Simulation summary

CdTe (F-43m) with P on 6.25% of the Te sites (9.0×10²⁰ cm⁻³), periodic array of neutral dopants, at the undoped r2SCAN+rVV10 lattice, no spin-orbit coupling by TASK on r²SCAN geometries (remark: the same calculation in HSE06 missed its lab check) -> rise of the absorption edge 0.300 eV, optical effective mass of the holes 0.648 m_e, unscreened plasma energy 1.39 eV
silicon-doped InSb (F-43m) with a dopant concentration of 9.0×10²⁰ atoms/cm³ (6.25% of the indium replaced), periodic array of neutral dopants, at the undoped r2SCAN+rVV10 lattice, no spin-orbit coupling by LAK on r²SCAN geometries (remark: the same calculation in HSE06 missed its lab check; the sampled k-points may miss some valleys) -> rise of the absorption edge (undoped host with as many electrons in jellium) 1.058 eV, optical effective mass (undoped host with as many electrons in jellium) 0.209 m_e, unscreened plasma energy (undoped host with as many electrons in jellium) 2.44 eV
Ge-substituted ZnO (P63mc, Zn-site dopant fraction 2.78%, dopant concentration 1.2×10²¹ cm⁻³), periodic array of neutral dopants, at the undoped r2SCAN lattice, site symmetry 3m, no spin-orbit coupling by r²SCAN (remark: the same calculation in HSE06 missed its lab check; another form is close in energy, and other methods may prefer it) -> rise of the absorption edge (undoped host with as many electrons in rigid bands) 1.891 eV, optical effective mass (undoped host with as many electrons in rigid bands) 0.566 m_e, unscreened plasma energy (undoped host with as many electrons in rigid bands) 2.39 eV
substitutionally In-doped w-CdSe (P6₃mc), In_Cd at 1.39% site fraction of the Cd sublattice, 2.4×10²⁰ cm⁻³, periodic array of neutral dopants, at the undoped r2SCAN+rVV10 lattice, no spin-orbit coupling by TASK on r²SCAN geometries (remark: the same calculation in HSE06 missed its lab check) -> rise of the absorption edge (undoped host with as many electrons in rigid bands) 0.776 eV, optical effective mass (undoped host with as many electrons in rigid bands) 0.275 m_e, unscreened plasma energy (undoped host with as many electrons in rigid bands) 1.11 eV
Re-substituted β-Ga2O3 (C2/m, Re on Ga sites, Re/(Re+Ga) = 8.33 at.%, 3.2×10²¹ cm⁻³), periodic array of neutral dopants, site beside 6 O, at the undoped r2SCAN lattice, no spin-orbit coupling by r²SCAN (remark: the same calculation in HSE06 missed its lab check; dopant states pin the Fermi level, so the carrier count is an estimate) -> rise of the absorption edge (undoped host with as many electrons in rigid bands) 0.664 eV, optical effective mass (undoped host with as many electrons in rigid bands) 0.359 m_e, unscreened plasma energy (undoped host with as many electrons in rigid bands) 1.26 eV
rhombohedral InGaZnO4 (R3m) with B substituting for 11.1% of the Zn (1.4×10²¹ dopants per cm³), crystal with Ga and Zn in separate layers, periodic array of neutral dopants, at the undoped r2SCAN lattice, site symmetry m, no spin-orbit coupling by TASK on r²SCAN geometries (remark: the same calculation in HSE06 missed its lab check; another form is close in energy, and other methods may prefer it) -> rise of the absorption edge (undoped host with as many electrons in rigid bands) 1.265 eV, optical effective mass (undoped host with as many electrons in rigid bands) 0.476 m_e, unscreened plasma energy (undoped host with as many electrons in rigid bands) 1.99 eV
hexagonal InN (P63mc) in which O substitutes for 2.78% of the N (dopant concentration 8.9×10²⁰ cm⁻³), periodic array of neutral dopants, at the undoped r2SCAN lattice, no spin-orbit coupling by LAK on r²SCAN geometries (remark: the same calculation in HSE06 missed its lab check) -> rise of the absorption edge (undoped host with as many electrons in rigid bands) 1.673 eV, optical effective mass (undoped host with as many electrons in rigid bands) 0.413 m_e, unscreened plasma energy (undoped host with as many electrons in rigid bands) 1.72 eV
V-substituted Ge (Fd-3m, dopant site fraction 3.12%, dopant density 1.4×10²¹ cm⁻³), periodic array of neutral dopants, at the undoped r2SCAN lattice, no spin-orbit coupling, conduction band edge taken at L by TASK on r²SCAN geometries (remark: the same calculation in HSE06 missed its lab check) -> rise of the absorption edge (undoped host with as many holes in jellium) 0.968 eV, optical effective mass (undoped host with as many holes in jellium) 0.299 m_e, unscreened plasma energy (undoped host with as many holes in jellium) 2.51 eV